Crystal	Space group	System	Theory	Calculated VBM–CBM gap [eV]
Cd2SSe	Cm	-	LDA	0.76
orthorhombic ordered Zr0.5Ti0.5Si2	F222, No. 22	+2.4% biaxial strain in the (001) plane	PBEsol	0.00
cubic Na3ScF6 (sodium hexafluoroscandate)	Fm-3m, No. 225	-	HSEsol	7.80
tetragonal Al1 As1 Mn2 Sc1	I4mm, No. 107	no spin	r2SCAN	0.00